First-principles data

- Os (space group P63/mmc, no. 194), Fe diffusion via vacancies, replacing osmium, with an osmium-site vacancy as its partner: optB86b-vdW on r2SCAN geometries magnetic moment of Fe in the lowest-energy state 1.69 μ_B